Calculated properties

Task: estimate the transition-state theory on optB88-vdW//r²SCAN+rVV10 result for the reaction O-[C4H12NSi]* + Ru(acac)3 → O-Ru(acac)2* + [C4H12NSi]acac (Ru(acac)3 = tris(acetylacetonato)ruthenium) at a full inhibitor layer of bis(dimethylamino)dimethylsilane (bound by SiMe2(NMe2)2 + H* → SiC4H12N* + C2H7N; 0.7 per nm²) on methylated amorphous SiO2 with 2.8 Si-CH3/nm² and 1.4 OH/nm² (model of SiOCH) (lateral cell area 1.45 nm², under 10 Pa of gas) (remark: not checked against measurements; a higher saddle may lie on the way; crowded by its periodic images; one patch of a glass that a learned potential made; the slab may have a lower form; with estimated vibrations).
Answer: log10 of the rate constant of the reaction from the adsorbed state in s⁻¹ (250 °C) -25.0